With r2SCAN+rVV10, we obtain for triclinic K2CuAuCl6 [P-1, #2] a density of 3.71 g/cm³, an energy above competing phases of 12 meV/atom and a cohesive energy of 3.09 eV/atom.

Calculations on hexagonal TiSbI3Cl4 [P6_3mc, #186] with r2SCAN+D4 yield a density of 3.30 g/cm³ and an energy above competing phases of 31 meV/atom.

Calculations on Eu2GeS4 [P21] with r2SCAN yield a formation energy of -1.55 eV per atom.

With r2SCAN, we obtain for tetragonal LaFeAs2 [P4/nmm, #129] a formation energy of -0.93 eV per atom.

Calculations on cubic CsBeAsO4 [F-43m, #216] with r2SCAN yield a density of 4.17 g/cm³, an energy above competing phases of 67 meV/atom and a cohesive energy of 4.70 eV/atom.

Calculations on monoclinic CeAcF6 [P2_1/m, #11] with r2SCAN+rVV10 yield a bulk modulus of 79 GPa.

With HSE06, we obtain for LiMg2GaSe4 [I-4] a calculated band gap of 3.11 eV.

Calculations on rhombohedral Cs3Hg2MnCl9 [R-3m, #166] with r2SCAN+U+rVV10 (remark: the magnetic order is undecided) yield a largest atomic moment of 4.50 μB, a magnetisation of 0.00 T and a lead of parallel spins over the best other order of 0.0 meV per magnetic atom.

With PBE, we obtain for orthorhombic Ti3Co4Si4 [Immm, #71] a volume of 12.9 Å³ per atom.

With r2SCAN, we obtain for orthorhombic Mn2B [Pnma, #62] a net magnetic moment of 0.00 μB per atom.

Calculations on cubic LuPtAs [F-43m, #216] with r2SCAN yield a bulk modulus of 120 GPa.

With r2SCAN+rVV10, we obtain for TlCoMn3O8 [R3m] (remark: the magnetic order is undecided) a largest atomic moment of 2.52 μB, a magnetisation of 0.19 T and a lead of parallel spins over the best other order of 0.0 meV per magnetic atom.